First-principles data

monoclinic Al$_5$Ga$_4$Ag [C2/m, No. 12] by r2SCAN -> silver 4d occupation number per atom 9.8, mean energy of the filled silver 4d states measured from the Fermi level -5.87 eV, gallium 4s occupation number per atom 1.2, mean energy of the filled gallium 4s states measured from the Fermi level -5.63 eV, gallium 4p occupation number per atom 2.0, mean energy of the filled gallium 4p states measured from the Fermi level -4.53 eV
tetragonal PtRh$_2$Ni [I$\bar{4}$m2, No. 119] by r2SCAN -> d$_{NN}$(Ni–Pt) 2.67 Å, d$_{NN}$(Ni–Rh) 2.67 Å, first-neighbor distance r(Rh–Rh) 2.67 Å
triclinic Te$_2$O$_3$F$_2$ [P$\bar{1}$, No. 2] by r²SCAN+rVV10 -> electron effective mass m$_e$* (39° off the b-axis) 0.66 m_0, electron effective mass in a direction tilted 28 degrees from the perpendicular to the ab plane 0.90 m_0, conduction-band effective mass at 38° from the a axis 1.6 m_0
rhombohedral LaBaSe$_2$ [R$\bar{3}$m, No. 166] by r²SCAN+rVV10 -> size of the La NMR quadrupolar coupling C$_Q$ 8.42 MHz, position of the highest-frequency peak in the lanthanum NQR spectrum 1.80 MHz, V$_{zz}$ at the Se nucleus -0.16 ×10²¹ V/m², selenium electric field gradient (EFG) asymmetry parameter 0.00